Formula  System  Functional  Remark  Result
amorphous InGaZnO<sub>4</sub> (a-InGaZnO<sub>4</sub>)  O atom (neighbours Ga at 1.85 Å (which has 4 O), Zn at 1.95 Å (4 O), Zn at 2.09 Å (4 O); H at 1.96 Å; 1.96 Å from the defect) at interstitial H (charge 0; as H on metal; nearest metals Zn at 1.7 Å, Ga at 2.4 Å, In at 2.7 Å, Zn at 2.8 Å and Ga at 2.9 Å)  LAK on r2SCAN geometries  a learned potential made the glass; the structure isn't a minimum in HSE06; this form is never the stable one in HSE06  s-orbital spin population in the atom's PAW sphere 0.008 electrons; on-site p spin magnetisation within the PAW radius 0.134 electrons
hydroxylated α-cristobalite SiO<sub>2</sub>(101) with 4.9 single silanols per nm²  reaction O-Hf(C5H5)(NMe2)2* + H2 → O-HfH(C5H5)(NMe2)* + HNMe2 (co-reactant's ligand exchange; following O-H* + HfCp(NMe2)3 → O-Hf(C5H5)(NMe2)2* + HNMe2; the grafted Hf is bonded to one O of the surface), cell cross-section 1.63 nm² parallel to the surface  rev-vdW-DF2//r2SCAN+rVV10  r2SCAN+rVV10 missed its lab check on barriers; a lower path may exist; other bonds change too  reverse activation barrier measured from the adsorbed final state 0.93 eV; overall activation energy, largest rise from any state to a later one, with desorption included 1.09 eV